DFT results

Compound & Space group & System & Functional & Remark & Result & experiment \\
\hline
In8SeS7 & Pm & Br substituting for S (site 1 of 7), 1 in 14 & r2SCAN meta-GGA & - & a-axis lattice constant 4.628 Å; lattice parameter b 3.998 Å; length of lattice vector c 21.86 Å; average bond length at the dopant site (3 nearest neighbors) 2.893 Å; relative change in volume per atom 0.233 % & - \\
HgZnTe2 & P2 & Ag substituting for Hg (site 1 of 2), 1 in 6 & r2SCAN meta-GGA & - & a-axis lattice constant 6.337 Å; lattice parameter b 6.307 Å; length of lattice vector c 9.959 Å; average bond length at the dopant site (4 nearest neighbors) 2.767 Å; relative change in volume per atom -1.181 % & - \\
HfNi2B2 & I4/mmm & Ti substituting for Hf, 1 in 5 & r2SCAN meta-GGA & - & a-axis lattice constant 3.388 Å; length of lattice vector c 8.676 Å; average bond length at the dopant site (16 nearest neighbors) 2.633 Å; relative change in volume per atom -1.385 % & - \\
Ru2As3P & Pm & Co substituting for Ru (next to 5 As and 1 P), 1 in 8 & r2SCAN meta-GGA & - & a-axis lattice constant 5.328 Å; lattice parameter b 2.977 Å; length of lattice vector c 6.105 Å; average bond length at the dopant site (6 nearest neighbors) 2.394 Å; relative change in volume per atom -0.868 % & - \\
In$_7$P$_4$As$_3$ & Cm & mercury-for-indium substitution (Hg$_{In}$) (site 3 of 7), 4.76% Hg & r2SCAN meta-GGA & - & a-axis lattice constant 18.49 Å; lattice parameter b 4.228 Å; length of lattice vector c 10.37 Å; average bond length at the dopant site (4 nearest neighbors) 2.595 Å; relative change in volume per atom -0.201 % & - \\
InAlPAs & I212121 & - & r2SCAN meta-GGA & - & a-axis lattice constant 5.787 Å; lattice parameter b 5.793 Å; length of lattice vector c 11.53 Å & - \\
Ga5AlAs4Sb2 & P3m1 & Zn substituting for Ga (site 1 of 5), 1 in 20 & r2SCAN meta-GGA & - & a-axis lattice constant 4.092 Å; length of lattice vector c 20.43 Å; average bond length at the dopant site (4 nearest neighbors) 2.463 Å; relative change in volume per atom -0.365 % & - \\
3R delafossite YCuO$_2$ & - & niobium-for-copper substitution (Nb$_{Cu}$), 25% Nb & r2SCAN meta-GGA & - & a-axis lattice constant 3.554 Å; length of lattice vector c 17.27 Å & - \\
Ta$_2$AlC MAX phase & P6$_3$/mmc & - & r2SCAN meta-GGA & - & a-axis lattice constant 3.075 Å; length of lattice vector c 13.93 Å & a = 3.07, c = 13.8 Å (MAX phase) \\
Fe2Co & P-6m2 & Ni substituting for Co, 25% Ni & DFT (PBEsol) & doubtful: the cells may be in different spin or electronic states, so their differences needn't come from the stated change & a-axis lattice constant 2.434 Å; length of lattice vector c 11.72 Å; average bond length at the dopant site (12 nearest neighbors) 2.451 Å; relative change in volume per atom 1.936 % & - \\
TiW$_2$NbSe$_8$ & P-6m2 & - & r2SCAN+rVV10 & - & a-axis lattice constant 3.382 Å; length of lattice vector c 25.96 Å & - \\
Ta$_3$Rh & Pm-3n & - & r2SCAN meta-GGA & - & a-axis lattice constant 5.143 Å; density ρ 15.76 g/cm³; average nearest-neighbor distance 2.648 Å; mean bond length at the Rh site for 12-fold coordination 2.875 Å & - \\